Calculated properties

## ScInZnSe3 (space group Cmcm)
PBEsol results
theoretical band gap: 1.02 eV

## Sn2PbS3 (space group #164)
N12 results
theoretical band gap: 0.00 eV